Hf2MnGa2 (C2/m) was studied in r²SCAN + SOC, where its magnetic anisotropy constant K equals 0.54 MJ/m³ and its MAE equals 0.30 meV per magnetic atom.
Ba2CeHgSe5 (barium cerium mercury selenide) (Cmc21) was studied in r²SCAN+rVV10, where its zz component of the Hg electric-field-gradient tensor in its principal axis system equals 38.6 ×10²¹ V/m², its η of the EFG at Hg equals 0.43, its magnitude of CQ(Hg) equals 362 MHz and its highest Hg NQR frequency equals 186 MHz.
SrPt2As2 (strontium platinum arsenide) (P4/nmm) was studied in r2SCAN meta-GGA, where its lowest plasmon frequency equals 14.99 eV.
Within r²SCAN+rVV10, Te2O5(001) [P21] deposited on CdS(110) [F-43m] is found to have an interface dipole of -0.23 eV.
Within r2SCAN meta-GGA, ZrSrGe2O7 (C2) is found to have an rms displacement of Ge along the a axis at 298 K of 0.066 Å, an RMS atomic displacement (Ge, b axis, 298 K) of 0.070 Å, an rms displacement of Ge along c at 298 K of 0.066 Å, an rms displacement of O along the a axis at 298 K of 0.095 Å, an RMS atomic displacement (O, b axis, 298 K) of 0.091 Å and an rms displacement of O along c at 298 K of 0.099 Å.
Ta3WP6O24 (R3) (at T = 300 K) was studied in r²SCAN+U, where its intragranular κ_lat along the a axis (grain size 100 nm) equals 1.5 W/m·K, its phonon thermal conductivity in the b direction inside one 100 nm grain equals 1.5 W/m·K and its intragranular κ_lat along the c axis (grain size 100 nm) equals 1.3 W/m·K.
The 197Au Mössbauer spectrum of La4AuGaO (lanthanum gold gallium oxide) (Cmcm) was studied in r2SCAN meta-GGA, where its quadrupole splitting ΔEQ of Au equals 5.01 mm/s, its zz component of the Au electric-field-gradient tensor in its principal axis system equals 47.2 ×10²¹ V/m² and its η of the EFG at Au equals 0.02.
A H vacancy in CaOHCl (P63mc) was studied in r²SCAN with HSE06 band edges, where its E(+/0) - E_VBM equals 1.35 eV, its E_CBM - E(+/0) equals 5.54 eV, its E(0/-) - E_VBM equals 2.79 eV and its E_CBM - E(0/-) equals 4.10 eV.